First-principles data

Al-site Zn in aluminum selenide Al2Se3 in No. 109 (1 in 16) was studied in r²SCAN, where its substitution energy equals 1.88 eV.
Within MS0, Ge-site Au in titanium germanide Ti5Ge3 in No. 193 (1 in 12) (remark: doubtful: it includes the strain energy of another functional's geometry) is found to have a substitution energy of 0.94 eV.
Within DFT-LDA, W-site Nb in zirconium tungsten nitride Zr3WN6 in No. 36 (1 in 4) (remark: doubtful: it includes the strain energy of another functional's geometry) is found to have a substitution energy of 0.42 eV.
Within PET-OMAD-S (machine-learned potential), Hf-site Zr in hafnium titanium niobium nitride HfTi4NbN6 in No. 99 (1 in 4) is found to have a substitution energy of 0.12 eV.
As substituting for S (site 2 of 2) in Ag2ZnSnS3Te in P1 (1 in 15) was studied in mBEEF (remark: doubtful: it includes the strain energy of another functional's geometry), where its substitution energy equals 1.39 eV.
Within r2SCAN+rVV10+SOC, Pd-site Cu (site 2 of 4) in PtPd9Au2 intermetallic in No. 123 (1 in 18) (remark: doubtful: it includes the strain energy of another functional's geometry) is found to have a substitution energy of -0.17 eV.
Mo substituting for Nb in TiNbSn4 in I4/mcm (1 in 4) was studied in MACE-MPA-0 (machine-learned potential), where its substitution energy equals 0.22 eV.
Within GGA-PBEsol, Cd substituting for Ca in SrCaSi4 in P-3m1 (1 in 4) (remark: doubtful) is found to have a substitution energy of 2.37 eV.